| compound | case | functional | remark | E_mix (reference: Ta3CrSe8 and Ta3CrTe8 sheets of the same type) [meV/atom] |
|---|---|---|---|---|
| Ta3CrTe4Se4 | sheet | MACE-MPA-0 (machine-learned potential) | not the ground state | 24.23 |